According to r²SCAN, a Ga dopant on a Si site (site 1 of 2) in Ta$_2$MoSi$_2$C$_5$ (P3m1) (1 in 8) has an a-axis lattice constant of 3.237 angstrom, a c-axis lattice parameter of 13.71 angstrom, a mean distance between the dopant and its 4 nearest neighbours of 2.054 angstrom and a lattice volume change on a per-atom basis of 0.752 %.

According to rev-vdW-DF2, an atomically thin sheet of NbMoSe$_2$Te$_2$ (Cm) (2 layers) has a density of states within about 0.2 eV of the Fermi energy of 0.787 states/eV per atom.

According to rev-vdW-DF2, an atomically thin sheet of NbSe$_2$Cl$_2$ (P$\bar{1}$) (2 layers) (remark: doubtful) has a directional harmonic mean hole mass ⟨1/m$_h$*⟩⁻¹ of 7.554 m_0.

According to v2-sregTM, the (101) surface of Ru2PtGa3 (P4/mmm) (8.6 Å film) has an electron work function of 4.13 eV.

According to r²SCAN, the (10-10) surface of CrRhAs (P-62m) (5.5 Å film) (remark: not the ground state) has a density of states within about 0.2 eV of the Fermi energy of 0.514 states/eV per atom, a spin polarization ratio near the Fermi energy of 34.97 % and a maximum atom-resolved spin moment of 3.636 Bohr magnetons.

At the r²SCAN+rVV10 level, WCrMn4 (F-43m) shows a density of states within about 0.4 eV of the Fermi energy of 1.266 states/eV per atom.

At the r²SCAN level, TiFeCoGa (110) (F$\bar{4}$3m) (8.1 Å film) (remark: doubtful) shows an electron work function of 4.57 eV.

According to HISS+SOC, LiAuC2 (P-6m2) has a computed lowest direct bandgap of 2.603 eV.

According to r²SCAN, a neutral S interstitial in Hf2ZrNbS8 (Pm) (24-atom cell, from the pure elements) (remark: doubtful: it includes the strain energy of another functional's geometry) has a formation energy of 1.35 eV.

At the GGA-PBEsol level, U2AsN2 (P-3m1) shows a cell volume per atom of 16.4 Å3/atom.

According to GGA-PBEsol, the (001) surface of BiBO$_3$ (bismuth orthoborate) (P2$_1$/c) (7.9 Å film) has a VBM depth below vacuum of 5.76 eV.

At the DFT-LDA level, Co$_2$NiAl (100) (I$\bar{4}$m2) (3.6 Å film) shows a magnetic moment per atom of 0.69 Bohr magnetons per atom.

At the MS0 level, a neutral Cr vacancy defect in Ta$_4$Cr$_3$ (P6/mmm) (28-atom cell, Cr-rich) (remark: doubtful: it includes the strain energy of another functional's geometry) shows a formation energy of 3.48 eV.

At the SCAN level, a vanadium dopant on an Al site in Rh2O3(II)-type aluminum(III) oxide (6.25% V) shows a total spin moment per cell of 2 Bohr magnetons and a maximum atom-resolved spin moment of 1.837 Bohr magnetons.

According to r²SCAN+rVV10, a Pd dopant on a Ru site in V$_2$Ru (I4/mmm) (1 in 9) has an energy of substitution of 1.34 eV.

At the SOGGA11 level, Ga substituting for Al (9-fold site) in PdAl3 (Pnma) (1 in 24) shows a density of states within about 0.4 eV of the Fermi energy of 0.261 states/eV per atom.

According to GGA-PBEsol, MgYSc$_2$Zn$_4$ (10$\bar{1}$0) (R$\bar{3}$m) (5.4 Å film) has an electron work function of 3.46 eV.

According to GGA-PBEsol, InGaS2Se (Cm) has an elastic-constant Debye temperature T$_D$ of 210.0 K.

According to r²SCAN+rVV10, MgCdZnTe$_3$ (010) (Imm2) (4.5 Å film) has a CBM depth below vacuum of 3.16 eV.

At the GGA-PBEsol level, an Ag dopant on a Pt site (site 1 of 2) in RhPt$_4$Cu$_7$ (P$\bar{3}$m1) (6.25% Ag) shows a density of states within about 0.4 eV of the Fermi energy of 0.550 states/eV per atom.

At the PBE0 level, InGa$_4$Al$_3$N$_8$ (P3m1) shows a computed widest band gap in the vicinity of the Fermi level of 3.033 eV and a computed ε(lowest unoccupied) − ε(highest occupied) of 3.033 eV.

At the HSE12s level, an atomically thin sheet of Hf$_2$VS$_3$Se$_3$ (Cm) (2 layers) (remark: doubtful: this k-mesh is coarse for a metal) shows an electron work function of 6.68 eV.

According to r²SCAN, a Pd dopant on an Au site (site 1 of 2) in Au$_3$Ag$_{12}$Cu (P4/mmm) (1 in 6) has an a-axis lattice constant of 4.092 angstrom, a c-axis lattice parameter of 16.14 angstrom, a mean distance between the dopant and its 12 nearest neighbours of 2.881 angstrom and a lattice volume change on a per-atom basis of -0.613 %.

At the HSE03 level, Mn$_5$ZnGa$_4$ (P4/mmm) shows a spin polarization ratio near the Fermi energy of -41.82 % and a maximum atom-resolved spin moment of 4.058 Bohr magnetons.